Calculated properties

Sn<sub>2</sub>Pd<sub>5</sub> (Pnma, #62), (102) facet by r²SCAN => WF 4.5 eV